{"formula": "Mg4PdZn2", "sg": "R-3m", "case": "In substituting for Mg (7-fold site), 1 in 16", "xc": "r2SCAN", "electronic DOS in a window of about ±0.4 eV centered on the Fermi energy [states/eV per atom]": 0.316}
{"formula": "Zn5Ag2Ir", "sg": "C2/m, monoclinic", "case": "neutral antisite Ag on the Ir sublattice, 32-site supercell", "xc": "r²SCAN+SOC", "electronic DOS in a window of about ±0.4 eV centered on the Fermi energy [states/eV per atom]": 0.277}
{"formula": "Nb4N5", "sg": "I4/m, tetragonal", "case": "S replacing N (4-fold site), site fraction 1/20", "xc": "HSE06", "electronic DOS in a window of about ±0.4 eV centered on the Fermi energy [states/eV per atom]": 0.218}
{"formula": "PtSnTe", "sg": "Pca21", "xc": "optB88-vdW", "electronic DOS in a window of about ±0.4 eV centered on the Fermi energy [states/eV per atom]": 0.175}